DFT results

Within rigid-ion Morse (force field), tetragonal SnZrSrBaO6 (I-4, No. 82) (remark: doubtful) is found to have a transverse sound velocity v_t of the polycrystalline aggregate of 3.889 km/s and a Debye temperature Θ_D from the average sound velocity of 531.4 K.

orthorhombic CuAgS (Cmcm, No. 63) was studied in PBE+D3(BJ) (remark: doubtful: it includes the strain energy of another functional's geometry), where its formation energy per atom equals -0.05 eV per atom.